Calculated properties

compound, space group, method, result
Ca2GeAs2, P21/c, HSE06, calculated band gap 0.88 eV
RhIr2Pt, #25, r²SCAN, mean Bader basin volume (Rh) 13.2 Å³; mean Bader basin volume (Ir) 14.5 Å³; mean Bader basin volume (Pt) 15.1 Å³
CuGeTeO6, #15, r²SCAN+U, field gradient Vzz (Cu) 22.0 ×10²¹ V/m²; field gradient's asymmetry (Cu) 0.76; quadrupole coupling size (Cu) 117 MHz; highest NQR line (Cu) 64.0 MHz; field gradient Vzz (Ge) -5.18 ×10²¹ V/m²; field gradient's asymmetry (Ge) 0.59
Na3MnIn3S8, #166, r²SCAN, mean Bader basin volume (Na) 9.4 Å³; mean Bader basin volume (Mn) 9.6 Å³; mean Bader basin volume (In) 15.0 Å³; mean Bader basin volume (S) 29.7 Å³